Computed values

## Ta2C (tantalum hemicarbide) [P-3m1], magnesium impurity atoms dissolved, rich limits set by the pure elements or spontaneous vacancies, ignoring other compounds
RPBE on r²SCAN geometries results
remark: the same calculation in r2SCAN missed its lab check
Ta-rich equilibrium activation enthalpy of diffusion via V_Ta, with its most stable site as the zero of energy: 8.00 eV
equilibrium E_a for Ta-vacancy-assisted diffusion from the ground-state site, C-rich: 7.01 eV

## TaSi2 (tantalum disilicide) [P6222], chromium impurity atoms dissolved, rich limits set by the pure elements or spontaneous vacancies, ignoring other compounds
PBEsol on r²SCAN geometries results
remark: the same calculation in r2SCAN missed its lab check; this route is in doubt
Ta-rich equilibrium activation enthalpy of diffusion via V_Ta, with its most stable site as the zero of energy: 9.03 eV
equilibrium E_a for Ta-vacancy-assisted diffusion from the ground-state site, Si-rich: 7.29 eV

## Ta2N (ditantalum nitride) [P-31m], zirconium impurity atoms dissolved, rich limits set by the pure elements or spontaneous vacancies, ignoring other compounds
PBEsol on r²SCAN geometries results
remark: the same calculation in r2SCAN missed its lab check
Ta-rich equilibrium activation enthalpy of diffusion via V_Ta, with its most stable site as the zero of energy: 6.40 eV
equilibrium E_a for Ta-vacancy-assisted diffusion from the ground-state site, N-rich: 4.81 eV

## TaN (tantalum nitride) [P-62m], hafnium impurity atoms dissolved, rich limits set by the pure elements or spontaneous vacancies, ignoring other compounds
PBEsol on r²SCAN geometries results
remark: the same calculation in r2SCAN missed its lab check; may not be converged with the cell's size; this route is in doubt
Ta-rich equilibrium activation enthalpy of diffusion via V_Ta, with its most stable site as the zero of energy: 6.81 eV
equilibrium E_a for Ta-vacancy-assisted diffusion from the ground-state site, N-rich: 4.13 eV